formula  symmetry  case  theory  result
CaMgSi  -  (11-20)-oriented film, ~9 Å thick, indexed on the ordered crystal's axes, outermost Mg replaced by Cd  GGA-PBE  work function Φ 4.0 eV
CoNiB (010) surface  Ima2  7.4 Å slab  GGA-PBEsol  average distance from each atom to its closest neighbor 1.993 Å; film thickness measured between the outermost atomic centers 6.397 Å; closest atom–atom distance 1.914 Å